First-principles data

- TiCrC [R3m], (11-20) surface, 8.9 Å film: MS-B86bl (remark: doubtful: it includes the strain energy of another functional's geometry) surface energy γ 2.75 J/m2
- SrScP [P4/nmm], (100) surface, 16.6 Å film: HSE06 (remark: doubtful: it includes the strain energy of another functional's geometry) surface energy γ 0.79 J/m2
- Fe4Hf5Pd(101) surface [P4/mmm], 6.0 Å thin film: r²SCAN surface energy γ 2.71 J/m2
- Au4Ca5In(101) surface [P4/mmm], 10.5 Å thin film: PBEsol surface energy γ 0.99 J/m2
- SrAuCuSi2 [I-4m2], (100) surface, 4.2 Å film: HSE06 (remark: doubtful: it includes the strain energy of another functional's geometry) surface energy γ 0.98 J/m2
- NiPd2Te2(010) surface [Ibam], 22.5 Å thin film: PBEsol surface energy γ 0.29 J/m2
- B2FeMn2(101) surface [P4/mbm], 6.4 Å thin film: HSE06 (remark: doubtful: it includes the strain energy of another functional's geometry) surface energy γ 2.77 J/m2
- Ta2WMo8 [C2/m], (100) surface, 15.5 Å film: rMS-RPBEl (remark: doubtful: it includes the strain energy of another functional's geometry) surface energy γ 3.34 J/m2
- MgNbZn2(110) surface [P4/mmm], 6.2 Å thin film: HSE06 (remark: doubtful: it includes the strain energy of another functional's geometry) surface energy γ 1.43 J/m2
- CoFeMnNi(11-20) surface [P3m1], 3.7 Å thin film: MEAM (force field) surface energy γ 1.98 J/m2
- ClK2N2(010) surface [C2/m], 6.3 Å thin film: PBEsol surface energy γ 0.23 J/m2
- CGaTi2(11-20) surface [R-3m], 7.6 Å thin film: MS1 (remark: doubtful: it includes the strain energy of another functional's geometry) surface energy γ 2.55 J/m2
- YHfP2 [R-3m], (11-20) surface, 7.6 Å film: r2SCAN+SOC surface energy γ 1.61 J/m2
- As4Ca3Zn2(010) surface [C2/m], 6.2 Å thin film: r²SCAN surface energy γ 0.91 J/m2
- MgPt2Ta(110) surface [P4/mmm], 6.1 Å thin film: r²SCAN surface energy γ 2.01 J/m2
- Ag4Zn3 [I4/mmm], (100) surface, 6.1 Å film: HISS (remark: doubtful: it includes the strain energy of another functional's geometry) surface energy γ 0.97 J/m2
- AuGa2SnSr(100) surface [Imm2], 8.7 Å thin film: LDA (remark: doubtful: it includes the strain energy of another functional's geometry) surface energy γ 0.91 J/m2
- Co8Mo(001) surface [I4/mmm], 7.0 Å thin film: BEEF-vdW (remark: doubtful: it includes the strain energy of another functional's geometry) surface energy γ 2.64 J/m2
- N4Nb2TiZr(11-20) surface [P3m1], 6.0 Å thin film: r²SCAN surface energy γ 2.58 J/m2
- Mg2N2Zn(100) surface [I4/mmm], 6.3 Å thin film: PET-OMAD-S (machine-learned potential) surface energy γ 1.54 J/m2
- GaMgSc(110) surface [F-43m], 6.8 Å thin film: r²SCAN surface energy γ 1.18 J/m2
- AuIrLa3(100) surface [Cmcm], 8.3 Å thin film: PBEsol surface energy γ 1.01 J/m2
- ordered InCl0.6I0.4(010) surface [C2/m], 9.5 Å thin film: LDA (remark: doubtful: it includes the strain energy of another functional's geometry) surface energy γ 0.21 J/m2
- KCO2H(010) surface [Cmcm], 10.2 Å thin film: r2SCAN+D3(BJ) surface energy γ 0.41 J/m2
- ThCrS3 [Pnma], (001) surface, 8.8 Å film: PBEsol (remark: not the ground state) surface energy γ 0.81 J/m2
- beta-calcium nitride(10-10) surface, 3.5 Å thin film: sX-LDA (remark: doubtful: it includes the strain energy of another functional's geometry) surface energy γ 0.82 J/m2
- YNiP2 [I-4m2], (100) surface, 7.5 Å film: LDA (remark: doubtful: it includes the strain energy of another functional's geometry) surface energy γ 1.86 J/m2
- Ni3ZnAl2 [P4/mmm], (110) surface, 4.1 Å film: r²SCAN surface energy γ 1.81 J/m2
- Pd2Ni2Zn3 [R-3m], (10-11) surface, 3.5 Å film: HSE06 (remark: doubtful: it includes the strain energy of another functional's geometry) surface energy γ 1.47 J/m2
- hexagonal close-packed tin(11-20) surface, 6.7 Å thin film: PET-MAD-S 1.6 (machine-learned potential) (remark: doubtful) surface energy γ 0.09 J/m2 [experimental value: Sn (I41/amd): mean surface energy = 0.68 J/m² (solid at melting point)]
- VZrCN [R-3m], (11-20) surface, 6.2 Å film: MACE-MPA-0 (machine-learned potential) surface energy γ 2.10 J/m2
- BaCrCuTe3(010) surface [P2_1/m], 6.3 Å thin film: MACE-MPA-0 (machine-learned potential) surface energy γ 0.41 J/m2